First-principles data

ωB97X-D3(BJ) gives gaseous CFBrI2⁻ (doublet, anion of: bromofluorodiiodomethane) an unpaired spin population on fluorine from Hirshfeld analysis of 0.02, an unpaired spin population on bromine from Hirshfeld analysis of 0.09, a minimum Hirshfeld spin population on any I atom of 0.16 and a highest Hirshfeld spin population among the iodine atoms of 0.43.